First-principles data

P21/c HfO2 co-doped with 12.5% La and 6.25% Si on the cation sublattice, charge-compensated by vacancies on 3.12% of O sites, fully relaxed Hf26La4Si2O62 supercell, one special quasi-random structure / r²SCAN+rVV10 (remark: a more distorted form of the stress-free monoclinic phase is lower) / mean Z* of La: 4.24 e / mean Z* of Hf: 5.03 e / mean Z* of Si: 4.13 e / mean Z* of O: -2.52 e
P21/c-phase HfO2 with 3.12% of the cation sites taken by La and 1.56% of the anion sites taken by H, fully relaxed Hf31LaO63H supercell, one special quasi-random structure / r²SCAN+rVV10 / mean Z* of La: 4.18 e / mean Z* of Hf: 5.13 e / mean Z* of O: -2.58 e / mean Z* of H: -0.92 e